compound & space group & system & functional & remark & result \\
\hline
tetragonal Ru₂Ni₂Cu(110) surface & I4/mmm & 3.7 Å thin film & DFT-r2SCAN & - & density of electronic states g(E) within roughly 0.2 eV on either side of the Fermi level 1.437 states/eV per atom \\
tetragonal La₃Zn₂ & I4/mmm & - & DFT (LDA) & - & density of electronic states g(E) within roughly 0.2 eV on either side of the Fermi level 0.991 states/eV per atom \\
monoclinic Pt₃Au₂Cu₄(100) surface & C2/m & 8.0 Å thin film & r2SCAN+rVV10 & - & density of electronic states g(E) within roughly 0.2 eV on either side of the Fermi level 0.525 states/eV per atom \\
1T-TiSSe & - & - & DFT-r2SCAN & - & density of electronic states g(E) within roughly 0.2 eV on either side of the Fermi level 0.172 states/eV per atom; average band velocity magnitude at EF 2.854 10⁵ m/s \\
Co2PdNi2 & I4/mmm & (110) surface, 3.6 Å film & DFT-HSE06 & doubtful: the cells may be in different spin or electronic states, so their differences needn't come from the stated change & density of electronic states g(E) within roughly 0.2 eV on either side of the Fermi level 0.174 states/eV per atom; spin polarization ratio near the Fermi energy 39.16 %; largest single-site spin moment (m_max) 2.412 Bohr magnetons \\
tetragonal Y₃Ru₂Au & P4/mmm & - & MS0 & - & density of electronic states g(E) within roughly 0.2 eV on either side of the Fermi level 0.515 states/eV per atom \\
hexagonal RhZn₂Al₆(101̄0) surface & P6̄2m & 12.3 Å thin film & DFT-HSE06 & - & density of electronic states g(E) within roughly 0.2 eV on either side of the Fermi level 0.279 states/eV per atom \\
BaNiRuGe2 & I-4m2 & (100) surface, 8.1 Å film & DFT-PBEsol & - & density of electronic states g(E) within roughly 0.2 eV on either side of the Fermi level 0.590 states/eV per atom \\
HfZr2TiN4 & P3m1 & (11-20) surface, 7.7 Å film & r2SCAN+SOC & - & density of electronic states g(E) within roughly 0.2 eV on either side of the Fermi level 0.497 states/eV per atom \\
Ti5NbRu6 & Immm & (001) surface, 19.5 Å film & DFT-PBEsol & - & density of electronic states g(E) within roughly 0.2 eV on either side of the Fermi level 0.528 states/eV per atom \\
tetragonal Ag₂CuSbTe₄ & I4̄2m & - & HISS & - & density of electronic states g(E) within roughly 0.2 eV on either side of the Fermi level 0.095 states/eV per atom \\
monoclinic CaMg₃Zn & P2₁/m & - & HSEsol & - & density of electronic states g(E) within roughly 0.2 eV on either side of the Fermi level 0.425 states/eV per atom \\
tetragonal AgCu₄(101) surface & P4/mmm & 10.6 Å thin film & DFT-r2SCAN & - & density of electronic states g(E) within roughly 0.2 eV on either side of the Fermi level 0.304 states/eV per atom \\
cubic MgAg₂Cu & Fm3̄m & - & DFT (LDA) & - & density of electronic states g(E) within roughly 0.2 eV on either side of the Fermi level 0.299 states/eV per atom; average band velocity magnitude at EF 12.20 10⁵ m/s \\
hexagonal Sc₂PdGa₃(101̄0) surface & P6₃/mmc & 9.1 Å thin film & DFT-r2SCAN & - & density of electronic states g(E) within roughly 0.2 eV on either side of the Fermi level 0.661 states/eV per atom \\
cubic MgZrPdAg(110) surface & F4̄3m & 18.6 Å thin film & r2SCAN+SOC & - & density of electronic states g(E) within roughly 0.2 eV on either side of the Fermi level 0.629 states/eV per atom \\
ZrCr2Al4 & I4/mmm & - & DFT (LDA) & - & density of electronic states g(E) within roughly 0.2 eV on either side of the Fermi level 0.806 states/eV per atom \\
cubic TiV₂Ru(110) surface & F4̄3m & 6.4 Å thin film & DFT-r2SCAN & - & density of electronic states g(E) within roughly 0.2 eV on either side of the Fermi level 1.358 states/eV per atom \\
rhombohedral BaNiGa₂(112̄0) surface & R3̄m & 8.3 Å thin film & DFT-HSE06 & doubtful & density of electronic states g(E) within roughly 0.2 eV on either side of the Fermi level 0.728 states/eV per atom \\
monoclinic Pd₃Se₄ & C2/m & - & DFT-PBEsol & - & density of electronic states g(E) within roughly 0.2 eV on either side of the Fermi level 0.443 states/eV per atom; GH 26.19 GPa; Young's modulus (Voigt–Reuss–Hill average) 71.91 GPa; VRH Poisson's ratio 0.373; polycrystalline longitudinal elastic wave velocity vl 4.027 km/s; polycrystalline transverse sound velocity 1.813 km/s \\
monoclinic BaNi₃P₂(100) surface & C2/m & 13.2 Å thin film & WC & - & density of electronic states g(E) within roughly 0.2 eV on either side of the Fermi level 0.726 states/eV per atom \\
cubic CrRuIrGa & F4̄3m & - & DFT-HSE06 & not the ground state & density of electronic states g(E) within roughly 0.2 eV on either side of the Fermi level 0.108 states/eV per atom; spin polarization ratio near the Fermi energy 63.71 %; largest single-site spin moment (m_max) 2.513 Bohr magnetons \\
La2Y2Ge2O & I4/mmm & - & DFT-PBEsol & - & density of electronic states g(E) within roughly 0.2 eV on either side of the Fermi level 0.983 states/eV per atom; GH 41.82 GPa; Young's modulus (Voigt–Reuss–Hill average) 107.0 GPa; elastic tensor component C11 162.8 GPa; elastic tensor component C12 53.11 GPa; elastic tensor component C13 40.07 GPa \\
orthorhombic Ru₃B(110) surface & Cmcm & 8.0 Å thin film & DFT-r2SCAN & - & density of electronic states g(E) within roughly 0.2 eV on either side of the Fermi level 1.036 states/eV per atom \\
triclinic Rh₂Pd₁₃(100) surface & P1̄ & 9.0 Å thin film & DFT-r2SCAN & - & density of electronic states g(E) within roughly 0.2 eV on either side of the Fermi level 1.159 states/eV per atom; spin polarization ratio near the Fermi energy -49.05 % \\
monoclinic PtNiGa(100) surface & C2/m & 12.0 Å thin film & DFT-HSE06 & - & density of electronic states g(E) within roughly 0.2 eV on either side of the Fermi level 0.432 states/eV per atom \\
rhombohedral Ca₄Pt₃ & R3̄m & - & DFT-PBEsol & - & density of electronic states g(E) within roughly 0.2 eV on either side of the Fermi level 0.336 states/eV per atom; GH 27.24 GPa; Young's modulus (Voigt–Reuss–Hill average) 71.08 GPa; elastic tensor component C11 97.22 GPa; elastic tensor component C12 46.97 GPa; elastic tensor component C13 41.67 GPa \\
cubic Y₂IrNi(110) surface & Fm3̄m & 9.5 Å thin film & DFT-HSE06 & - & density of electronic states g(E) within roughly 0.2 eV on either side of the Fermi level 0.502 states/eV per atom \\
Hf2CSn & R3m & (11-20) surface, 8.2 Å film & DFT (LDA) & - & density of electronic states g(E) within roughly 0.2 eV on either side of the Fermi level 0.472 states/eV per atom \\
trigonal ZrNiAuAl(101̄0) surface & P3̄m1 & 7.4 Å thin film & HISS+SOC & - & density of electronic states g(E) within roughly 0.2 eV on either side of the Fermi level 0.485 states/eV per atom \\
YTaN2 & Pnma & (010) surface, 6.4 Å film & DFT-r2SCAN & - & density of electronic states g(E) within roughly 0.2 eV on either side of the Fermi level 0.453 states/eV per atom \\
trigonal Ca₂Ag₆Zn & P3̄m1 & - & DFT-r2SCAN & doubtful & density of electronic states g(E) within roughly 0.2 eV on either side of the Fermi level 0.230 states/eV per atom \\